A neutral Sn vacancy (site 1 of 2) in USn3 (P4/mmm) (32-atom cell) was studied in DFT (r2SCAN), where its density of states within about 0.4 eV of the Fermi level equals 0.715 states/eV per atom, its net spin moment of the cell equals 0.003 μB and its largest spin moment on one atom equals 2.413 μB.
Within HSE12, a neutral Pt vacancy defect (next to 1 S and 5 Se) in monoclinic Pt₂TaS₂Se₄ (Cm, no. 8) (simulation box of 27 atoms) is found to have a density of states within about 0.4 eV of the Fermi level of 0.171 states/eV per atom.
Within DFT-PBEsol, a neutral interstitial N atom in tetragonal IrNb₂Ta (P4₂/mmc, no. 131) (simulation box of 32 atoms) is found to have a density of states within about 0.4 eV of the Fermi level of 0.675 states/eV per atom.
A Li-for-Pd substitution in tetragonal PdPt₅ (P4/mmm, no. 123) (1 in every 4 substituted) was studied in DFT-PBEsol, where its density of states within about 0.4 eV of the Fermi level equals 1.416 states/eV per atom.
A Ru-for-Pt substitution in fluorite-type Sn₂Pt (1 in every 8 substituted) was studied in r²SCAN+SOC (remark: doubtful), where its density of states within about 0.4 eV of the Fermi level equals 0.282 states/eV per atom.
A neutral Ni vacancy defect in hexagonal NiTaGe (P6̄2m, no. 189) (simulation box of 27 atoms) was studied in DFT (r2SCAN), where its density of states within about 0.4 eV of the Fermi level equals 0.575 states/eV per atom.
Within r²SCAN-L, a Ga-for-Si substitution (next to 1 Ge, 4 Mo, 4 Si and 1 W) in orthorhombic MoW₂Ge₃Si₃ (Fmm2, no. 42) (1 in every 12 substituted) is found to have a density of states within about 0.4 eV of the Fermi level of 0.220 states/eV per atom.
A N-for-O substitution in cubic OsTiSr₂O₆ (Fm3̄m, no. 225) (1 in every 18 substituted) was studied in hybrid DFT (HSE06) (remark: doubtful: the cell isn't fully relaxed), where its density of states within about 0.4 eV of the Fermi level equals 0.198 states/eV per atom.